Calculated properties

compound	space group	system	method	remark	result	experimental value
Pt4CoMn3	#12	-	PET-OMat-S (machine-learned potential)	not the ground state; without LO-TO splitting	maximum zone-center phonon frequency (no LO-TO splitting) 230 cm^-1	-
HoSb2O4Cl	#123	-	WC	-	maximum atom-resolved spin moment 3.852 μB	-
CoRhSr2N	#123	-	MACE-MPA-0 (machine-learned potential)	-	lowest Γ-point phonon frequency excluding acoustic modes (imaginary reported as negative) 17.32 cm^-1	-
Ru8Nb	#139	-	vdW-DF	-	calculated E_g 0.00 eV	-
orthorhombic silicon diselenide	-	+3% biaxial strain in the (001) plane, other dimensions held	GLLB-SC	-	calculated E_g 3.53 eV	unstrained SiSe2 (phase not stated): band gap = 2.4 eV
TaLaSrBaO6	#8	-1.5% uniaxial strain along [001]	DFT-HSE06	-	mean atomic volume 15.5 Å^3/atom	-
SnTa5	#65	-	SCAN	-	density of states within about 0.2 eV of the Fermi energy 0.687 states/eV per atom	-
SnZn4Sr	#216	-	PET-OMAD-S (machine-learned potential)	-	c11 54.13 GPa; c12 48.97 GPa; c44 -9.11 GPa	-